DFT results

zinc-blende ZnS (space group F-43m) was studied in RPBE (remark: doubtful: it includes the strain energy of another functional's geometry), where its energy relative to the P63mc (form 1) structure equals -2.77 meV/atom.

6H-SiC (space group P63mc) (started as P63mc (form 2)) was studied in DFT-r2SCAN (remark: doubtful: it includes the strain energy of another functional's geometry), where its energy relative to the P63mc (form 1) structure equals -0.19 meV/atom.